Calculations on LuHfSbO6 [P312] with DFT (LDA) (remark: doubtful: it includes the strain energy of another functional's geometry) yield a formation energy from the elements of -3.01 eV per atom.
With DFT (r2SCAN), we obtain for wurtzite InSb (+1.5% uniaxial strain along [0001]) an elastic strain energy of 1.875 meV atom⁻¹ and a uniaxial stress σ (positive in tension) of 1.127 GPa.
Calculations on Ta₄ZnPd₅ [Cmmm] with DFT (r2SCAN) yield a V/N of 15.8 Å3/atom.
Calculations on Cd3Mg2SeTe4 [R3m] with DFT (r2SCAN) yield a direction-averaged hole mass m_h (harmonic mean) of 0.312 m_0.
Calculations on MnTaGaC [P3̄m1] with hybrid DFT (HSE06) (remark: doubtful) yield a formation energy from the elements of -0.25 eV per atom.
With DFT (PBEsol), we obtain for La₄Ni₃O₈ [I4/mmm] a density of electronic states g(E) within roughly 0.4 eV on either side of the Fermi level of 0.301 states/eV per atom and a largest on-site spin moment of 0.438 μB.
With PET-OMAD-S (machine-learned potential), we obtain for ScAgS₂ [P4̄2₁m] a V/N of 18.4 Å3/atom.
With SevenNet-0 (machine-learned potential), we obtain for La4Ga2Si3Ge3 [C2] (remark: doubtful: it relaxed to a cell whose proportions differ from the given one's by over 8%) a polycrystalline transverse sound velocity of 1.641 km/s and a Debye temperature derived from elastic moduli of 194.0 K.
With AM05, we obtain for InZn2 [I4/mmm] (remark: doubtful) a Fermi-surface average of v_F of 15.32 10⁵ m/s.
Calculations on Cs₂SICl₃Br₂ [Fmm2] with DFT (r2SCAN) yield a mean nearest-neighbour distance of I of 2.693 Å.
With DFT (LDA), we obtain for dehydroxylated pyrophyllite (Al₂Si₄O₁₁) a calculated lowest direct bandgap of 4.243 eV.
Calculations on CuAlSTe [Cc] (+3% biaxial strain in the (001) plane) with hybrid DFT (HSE06) yield a calculated bandgap of 2.37 eV.
With DFT (r2SCAN), we obtain for Ga7AlP8 [R3m] (remark: without LO-TO splitting) an ω_max(Γ) of 465 cm⁻¹.
Calculations on Li₄CuAsBrCl [Imm2] with DFT (LDA) yield a V/N of 20.4 Å3/atom.
With DFT (PBEsol), we obtain for BaV₂F₆ [P3̄1m] (remark: not the ground state) a total magnetic moment per atom of 0.67 μ_B/atom.
Calculations on KLi₂AsBr₆ [R3̄] with r2SCAN+SOC yield a formation energy from the elements of -1.38 eV per atom.
With DFT (r2SCAN), we obtain for La₃YS₆ [P3m1] (-1.5% biaxial strain in the (11-20) plane, other dimensions held) an elastic strain energy of 5.015 meV atom⁻¹ and a ⟨σ_∥⟩ (tension positive) of -2.126 GPa.
Calculations on CdMnTe2 [Pmm2] with DFT (PBEsol) (remark: not the ground state) yield a formation energy from the elements of -0.12 eV per atom.
Calculations on Hf₃ON [R3m] with MACE-MPA-0 (machine-learned potential) yield an incompressibility of 167 GPa.
Calculations on In₃As₂Sb [P6₃mc] with DFT (r2SCAN) yield a V/N of 30.7 Å3/atom.
With GFN1-xTB (tight binding), we obtain for NbMoS₃Se [P3m1] (remark: doubtful: it relaxed to a cell whose proportions differ from the given one's by over 8%) a V/N of 17.3 Å3/atom.
With PET-MAD-S 1.6 (machine-learned potential), we obtain for Ti₂Sn₃C₅ [P3m1] a lowest optical-branch frequency at the BZ center (negative for an imaginary mode) of 77.35 cm⁻¹, a mean phonon thermal conductivity κ_ph at a temperature of 300 K of 45.96 W/mK, a κ_L perpendicular to c at 300 K of 58.12 W/mK, a c-axis lattice thermal conductivity at 300 K of 21.65 W/mK and an orientation-averaged phonon thermal conductivity at 300 K for isotopically pure material of 55.26 W/mK.
Calculations on Y2InGa [Amm2] with DFT (PBEsol) yield a formation energy from the elements of -0.59 eV per atom.
With r2SCAN+rVV10, we obtain for LaV₂CoIr [Cmcm] a formation energy from the elements of -0.25 eV per atom.
With DFT (PBEsol), we obtain for Si₃Ge₂Sn [I4̄m2] a V/N of 23.0 Å3/atom.
Calculations on AgRb₂GaF₆ [P3̄m1] with DFT (PBEsol) (remark: without LO-TO splitting) yield an ω_max(Γ) of 487 cm⁻¹.
With DFT (r2SCAN), we obtain for LiSrCuF₆ [P312] (+2.25% uniaxial strain along [1-100], other dimensions held) (remark: without LO-TO splitting) an ω_max(Γ) of 510 cm⁻¹.
With DFT (PBEsol), we obtain for Zn₂Sn₂SSe₂Te [Pmm2] a lowest optical-branch frequency at the BZ center (negative for an imaginary mode) of -108.6 cm⁻¹.
Calculations on Ca₃Ga₂As₄ [C2/c] with DFT (PBEsol) yield a V/N of 23.7 Å3/atom.
Calculations on Pd3FeZn2 [P4/mmm] with PBEsol+DMFT yield a calculated bandgap of 0.00 eV.
Calculations on NaPdO6Br [P312] with r2SCAN+D3(BJ)-ATM yield a calculated bandgap of 1.90 eV.
With PET-OMat-S (machine-learned potential), we obtain for Sr₄SbAs [P4/mmm] (remark: without LO-TO splitting) an ω_max(Γ) of 138 cm⁻¹.